Calculations on C2H6S2 (P21/c) with HSE06 hybrid DFT yield a calculated band gap of 4.88 eV.
With r2SCAN meta-GGA, we obtain for Cu6TiGeS8 (F-43m) a calculated band gap of 0.00 eV.